{"compound": "Pb5SnSe6", "space_group": "P2/m", "method": "HSE06", "V/N [Å³ per atom]": 29.0}
{"compound": "Ca2IrPdN2", "space_group": "Pmmm", "method": "r²SCAN", "V/N [Å³ per atom]": 16.7}